Computed values

With r²SCAN, we obtain for Zr2Fe3Ge (P63/mmc) (spins ferromagnetic) (remark: doubtful: it includes the strain energy of another functional's geometry) a formation energy of -0.39 eV per atom.
With revTPSS, we obtain for K2TaNbO6 (Amm2) (remark: doubtful: it includes the strain energy of another functional's geometry) a formation energy of -2.57 eV per atom.